Computed values

r²SCAN run on Rb₂Ni₃NpS₆ (rubidium nickel neptunium sulfide) [Fmmm] finished: spin splitting between the valence band edges = 0.23 eV, opposite-spin CBM relative to the overall CBM = 0.32 eV
r²SCAN+rVV10 run on Na₂CsBS₃ [Pmmn] finished: magnitude of the Na quadrupole coupling constant = 1.73 MHz, highest NQR transition frequency for Na = 0.867 MHz, EFG tensor eigenvalue Vzz for B = 2.38 ×10²¹ V/m², EFG asymmetry parameter η at the B site = 0.08, magnitude of the B quadrupole coupling constant = 2.33 MHz, highest NQR transition frequency for B = 1.17 MHz